Task: estimate the RPBE//rev-vdW-DF2 result for the reaction Si3H8* → SiH3SiHSiH3* + H* on Ni/Si-terminated NiSi(111) precovered with 0.6 iPr-dad per nm² (1.54 nm² cell, iPr-dad: 1,4-diisopropyl-1,4-diazabutadiene) (remark: an adsorbed state may be short-lived; getting through the layer probably has a higher barrier; no saddle, as the path falls straight to the products; the reactant is unbound in this method, so this means little).
Answer: E_a along the proposed path (from the adsorbed reactant) 0.18 eV

Task: estimate the optB88-vdW//rev-vdW-DF2 result for RhH(CO)4(a) → RhH(CO)3(a) + CO(a) on oxygen-precovered rhodium (111) at 7.9 O nm⁻² (surface cell area 1.01 nm²) (remark: the same calculation in rev-vdW-DF2 missed its lab check on clean surfaces' barriers; a ligand is bound by another atom than usual; the layer rearranges into a higher form than its reference, and a lower one may exist; an adsorbed state may be short-lived; it may split as it lands; the search may have missed a lower arrangement of the layer; no saddle, and the path may rise further).
Answer: E_a along the proposed path (from the adsorbed reactant) 0.12 eV

Q: What does rev-vdW-DF2 give for the reaction RuF5* → RuF4* + F* on Ru/Si-terminated CsCl-type RuSi(110) precovered with 14.4 Si per nm² (surface cell area 0.97 nm²) (remark: this method missed its lab check on clean surfaces' barriers; an adsorbed state may be short-lived; it may split as it lands; no saddle was found on the path; further bonds break past the saddle)?
A: The E_a along the proposed path (from the adsorbed reactant) is 0.00 eV.

Task: estimate the RPBE//rev-vdW-DF2 result for the reaction Al(CH3)ClI* → AlClI* + CH3* on Al/Cu-terminated η2-CuAl(001) (axes b < c < a) (remark: no saddle was found on the path).
Answer: E_a along the proposed path (from the adsorbed reactant) 0.58 eV and barrier along the proposed path, relative to the gas-phase reactant -0.69 eV

Q: What does optB88-vdW//rev-vdW-DF2 give for the reaction Co(Me-amd)2* → Co(Me-amd)* + Me-amd* on Co/Si-terminated CoSi(100) precovered with 6.4 Cl per nm² (1.56 nm² cell, Me-amd: N,N'-dimethylacetamidinate) (remark: the same calculation in rev-vdW-DF2 missed its lab check on clean surfaces' barriers; the barrier may be far too high, as the path may not begin at the reactant's lowest pose; no saddle, and the path may rise further; DFT didn't follow the whole path)?
A: The E_a along the proposed path (from the adsorbed reactant) is 0.58 eV and the barrier along the proposed path, relative to the gas-phase reactant is -2.31 eV.

Task: estimate the r²SCAN+rVV10//rev-vdW-DF2 result for SiClOCH(CH3)2(ads) → SiOCH(CH3)2(ads) + Cl(ads) on Ti5Si3(0001) with mixed Si/Ti termination (remark: the same calculation in rev-vdW-DF2 missed its lab check; run without spin, with rev-vdW-DF2's change with spin added; the program warned about an electronic state; the barrier may be far too high, as the top wasn't joined to the reactant; no saddle, as the path falls straight to the products).
Answer: E_a along the proposed path (from the adsorbed reactant) 1.00 eV

Q: What does RPBE//rev-vdW-DF2 give for the reaction Ni(tmeda)Cl* → NiCl* + tmeda* on Al-terminated NiAl(100) (tmeda: tetramethylethylenediamine) (remark: no saddle was found on the path)?
A: The E_a along the proposed path (from the adsorbed reactant) is 0.46 eV.

Q: What does r²SCAN+rVV10//rev-vdW-DF2 give for O3* → O2* + O* on acac-precovered Ir(111) (1.9 acac/nm²) (1.61 nm² cell, acac: acetylacetonate) (remark: the same calculation in rev-vdW-DF2 missed its lab check on clean surfaces' barriers; an adsorbed state may be short-lived; it may split as it lands; no saddle was found on the path)?
A: The E_a along the proposed path (from the adsorbed reactant) is 0.00 eV.